Simulation summary

Crystal, Space group, Case, Method, Remark, Result
additional lanthanum atom in the amorphous NbN matrix, -, "optimized from starting points in the largest free-volume pockets, avg. over sites", r2SCAN, this method missed its lab check; a learned potential made the glass; other atoms move most in some hops; single hops understate the barrier to diffusion, barrier of the easiest single hop 1.78 eV
cubic aluminum phosphide, -, Se substituting for P, DD-RSH-CAM, a further charge may be stable; this method missed its lab check, highest stable charge 1 e; lowest stable charge 0.00 e
ruthenium aluminide, No. 221, "Br_i migration, p(Br2) = 1 bar, dilute-solution approximation, compound formation neglected", r2SCAN+rVV10 + harmonic transition-state theory on rescaled r2SCAN geometries and vibrations, "not checked against measurements; the small cell strains the interstitial, raising its energy; the small cell strains the saddle, raising its energy", log10 of the permeability in atoms/(m s) (100 °C) -86.4; log10 of the permeability in atoms/(m s) (400 °C) -40.1; log10 of the permeability in atoms/(m s) (800 °C) -18.6
Ga–As bond cleavage in Ga(OH)2(H2O)-AsH2 (a cluster model of GaAs) by HF2⁻ in aqueous solution, -, "with 3 extra explicit water molecules and 1 M etchant, route where the new group first attaches to the metal", ωB97M-V/SMD//B3LYP-D4, this method missed its lab check; includes the metal's uptake of water; the metal may hold too few waters, "Gibbs energy of the first intermediate relative to the separated reactants (with the bond whole and a new group other than water on the metal, 25 °C) -20.1 kJ/mol; Gibbs energy of the second intermediate relative to the separated reactants (with the bond whole and a new group other than water on the metal, 25 °C) 12.6 kJ/mol"
"rearranged form of amorphous Si3N4 with NH2 and NH, then modified (added HF: 6.9 per nm²)", -, "recoil ejection of SiF2 from the surface, kick along the outward normal to the group SiF2 as a whole, which has 2 Si-N bonds to the surface and whose Si lies 3.41 Å below the highest atom, 1.16 nm² cell at 0 K", r2SCAN, not checked against measurements; a learned potential made the glass, frozen-atom removal energy (to take neutral SiF2 far away with every atom frozen) 8.58 eV
"α-quartz SiO2(0001) with 9.7 geminal silanols per nm², after 9.7 exchanges per nm² of OH for Cl", -, "one impact of a neutral 25 eV Ar atom, incident along the normal, aimed at a point 0.1 Å from the highest Si atom, on a line that passes 1.31 Å from Cl 1.5 Å above the top and 0.10 Å from Si at the top, slab at 0 K, at the moment of the greatest force on the projectile", PBEsol on r2SCAN geometries, "not checked against measurements; one trajectory, not a mean", potential energy (relative to the slab at rest and the projectile far away) 7.05 eV
wurtzite AlN co-doped with Ca (16.7% of cation sites) and Zr (16.7% of cation sites), -, "(0001) epitaxial film, biaxial strain of +3%, alloy modelled by one Al32Ca8Zr8N48 SQS, spatially uniform P reversal passing through hexagonal BN-like layers", HSE06 on r2SCAN+rVV10 geometries, -, calculated band gap (at the transition state) 1.6 eV
trimolybdenum silicide, No. 223, "Ti substituting for Mo, chemical-potential range limited by precipitation of the pure elements or by vacancies forming spontaneously, without other compounds as competing phases", optB86b-vdW on r2SCAN geometries, not checked against measurements, "solution energy (Mo-rich, Ti from bulk Ti) -0.93 eV; solution energy (Si-rich, Ti from bulk Ti) -1.33 eV"
"I_S-doped wurtzite CdS (P63mc, 1.39% of S sites, 2.8×10²⁰ cm⁻³)", -, "ordered neutral dopants, r2SCAN+rVV10 lattice parameters of the pristine host, spin-orbit coupling neglected", r2SCAN, not checked against measurements, Fermi level above the conduction band edge 0.676 eV
bilayer of GaSe-type Ga2SSe (Se-Ga-Ga-S from the bottom) on HfS2 sliding from AbC AccA to AbC BaaB stacking, -, "stacking notation starts at the bottom, capitals mark anions, common in-plane lattice imposed on the layers", optB86b-vdW, not checked against measurements; sensitive to the choice of valence shells, interlayer binding energy (in AbC AccA stacking) 20.56 meV/Å²; sliding barrier (out of AbC AccA stacking) 20.06 meV per unit cell; sliding barrier per area (out of AbC AccA stacking) 1.740 meV/Å²; sliding barrier (out of AbC BaaB stacking) 5.51 meV per unit cell; peak interlayer shear stress (out of AbC AccA stacking) 350 MPa
2H-aluminum nitride, -, "defect pair of Zr substituting for Al and Zr substituting for Al, spin-1/2 center with charge -1, near-Cs symmetry", DD-PBE0 on HSE06 geometries, -, net spin on all the Al atoms 0.20 electrons; net spin on all the N atoms 0.26 electrons; net spin on all the Zr atoms 0.53 electrons
diamond-cubic germanium, No. 227, "N–vacancy pair, at the measured lattice, charge 0, spin 1/2, about Cs symmetry, nucleus: Ge with 3 Ge at 2.47 to 2.55 Å, 3.53 Å from the atom with the most spin, mean of 2 alike", HSE06, probably depends on the cell's size; sensitive to the k-mesh, net spin on the atom (in its Voronoi cell) 0.043 electrons; net s spin on the atom (in its PAW sphere) 0.009 electrons; net p spin on the atom (in its PAW sphere) 0.013 electrons; net d spin on the atom (in its PAW sphere) 0.003 electrons
cubic yttrium oxide, -, "defect pair of Hf substituting for Y and Ca substituting for Y, charge state 0, Y site with 6 O neighbours at 2.25–2.33 Å and Y site with 6 O neighbours at 2.28 Å", r2SCAN, -, Bader charge of Y (one atom 3.3 Å from the defect's centre) 2.20 e; Bader charge of O (one atom 3.7 Å from the defect's centre) -1.44 e; Bader charge of O (mean over 2 atoms 3.9 Å from the defect's centre) -1.46 e; Bader charge of Y (one atom 4.6 Å from the defect's centre) 2.20 e; Bader charge of Y (one atom 5.2 Å from the defect's centre) 2.20 e
β-gallium oxide, No. 12, "Ir substituting for Ga, energetically preferred configuration in each charge state", HSE06, the supercell may bias an open shell's anisotropy; not checked against measurements, "lowest principal value of the elastic dipole (positive if it expands the crystal) (charge +2, Fermi level at the valence band top) 1.4 eV; middle principal value of the elastic dipole (positive if it expands the crystal) (charge +2, Fermi level at the valence band top) 4.3 eV; highest principal value of the elastic dipole (positive if it expands the crystal) (charge +2, Fermi level at the valence band top) 5.9 eV"
"second intermediate in the aqueous cleavage of the Sn-O bond of Sn(OH)3-OIn(OH)2(H2O) (a cluster model of an oxide of In, Ga, Zn or Sn, such as IGZO or ITO) by HF with H3O⁺", -, "3 further explicit waters, etchant at 1 mol/L, its parts already together, a path on which the metal first binds the new group; at this point: with the bond whole and a new group other than water on the metal", ωB97M-V/SMD//B3LYP-D4, -, Sn-O Wiberg bond order (bond to the leaving group) 0.18; intrinsic atomic orbital charge on the central Sn 1.99 e; intrinsic atomic orbital charge on the leaving O -0.68 e; Sn-F Wiberg bond order (new bond) 0.46
aqueous [Sn(C2H3O2)2(OH)2(H2O)2], -, "octahedral, singlet, ligand bound by 2 carboxyl O; ligand, in any protonation state: acetate", ωB97M-V/SMD//B3LYP-D4 with no outer waters, -, intrinsic atomic orbital charge on Sn 1.97 e; mean intrinsic atomic orbital charge per acetate ligand -0.54 e; mean intrinsic atomic orbital charge per water ligand 0.11 e; mean intrinsic atomic orbital charge per hydroxide ligand -0.55 e; intrinsic atomic orbital charge on the most positive H 0.439 e